With r2SCAN, we obtain for neutral V_Ga in Ga₂InN₃ (No. 186) (Ga-rich) an energy of formation of 6.03 eV.
With r2SCAN, we obtain for a neutral O vacancy in KAuO (I4/mmm) (O-rich) an energy of formation of 2.64 eV.
With r2SCAN+rVV10, we obtain for neutral V_Ag in AgGaMg₂S₄ (No. 31) (Ag-rich) an energy of formation of 1.80 eV.
With r2SCAN, we obtain for neutral V_Al in Al₄As₅Ga (No. 44) (Al-rich) an energy of formation of 4.54 eV.
Calculations on neutral V_O in Cr₂O₈SnTe (No. 65) (O-rich) with r2SCAN+U yield an energy of formation of 3.47 eV.
Calculations on neutral V_Bi in Bi₃O₃S (No. 148) (Bi-rich) with r2SCAN yield an energy of formation of -0.65 eV.
Calculations on a neutral Cu vacancy in Cu4ZrS4 (I-42m) (Cu-rich) with r2SCAN yield an energy of formation of -0.17 eV.
Calculations on neutral V_Ag in silver thioarsenate (No. 31) (Ag-rich) with r2SCAN yield an energy of formation of 0.82 eV.
With r2SCAN, we obtain for a neutral Cu vacancy in K2Dy4Cu4Se9 (C2/m) (Cu-rich) an energy of formation of 0.21 eV.
Calculations on neutral V_Th in RhSnTh (No. 189) (Th-rich) with LDA yield an energy of formation of 3.20 eV.
Calculations on a neutral Se vacancy in Ba2SiSe4 (P21/m) (Se-rich) with r2SCAN+rVV10 yield an energy of formation of 2.61 eV.
With r2SCAN, we obtain for neutral V_Zn in Ca₂HgSe₄Zn (No. 121) (Zn-rich) an energy of formation of 3.33 eV.
Calculations on neutral V_Tl in Er₃Te₂Tl (No. 71) (Tl-rich) with r2SCAN+rVV10 yield an energy of formation of 2.32 eV.
Calculations on neutral v_V in MgO₃V (No. 63) (V-rich) with r2SCAN+U yield an energy of formation of 6.70 eV.
Calculations on neutral V_O in Na₂O₂Pd (No. 71) (O-rich) with r2SCAN yield an energy of formation of 3.31 eV.
Calculations on neutral V_Se in CuHg₂InSe₄ (No. 121) (Se-rich) with r2SCAN+rVV10 yield an energy of formation of 1.86 eV.
Calculations on neutral V_Hf in pyrochlore lanthanum hafnate (No. 227) (Hf-rich) with r2SCAN yield an energy of formation of 16.27 eV.
Calculations on neutral V_Se in AgGaSe₄Sn (No. 82) (Se-rich) with r2SCAN+rVV10 yield an energy of formation of 1.85 eV.
Calculations on neutral V_Se in PdRb₂Se₂ (No. 71) (Se-rich) with r2SCAN+rVV10 yield an energy of formation of 2.85 eV.
With HSE06, we obtain for neutral V_O in Ag₂AlGaO₄ (No. 7) (O-rich) an energy of formation of 3.66 eV.
Calculations on neutral V_Sn in AgLa₃Sn₃ (No. 12) (Sn-rich) with r2SCAN yield an energy of formation of 2.01 eV.
Calculations on neutral V_N in In₂NZr₄ (No. 141) (N-rich) with r2SCAN yield an energy of formation of 4.20 eV.
With r2SCAN, we obtain for a neutral Co vacancy in FeCo5 (Cmmm) (Co-rich) an energy of formation of 1.82 eV.
With r2SCAN+rVV10, we obtain for a neutral Ge vacancy in Zn2GeTe4 (I-42m) (Ge-rich) an energy of formation of 1.25 eV.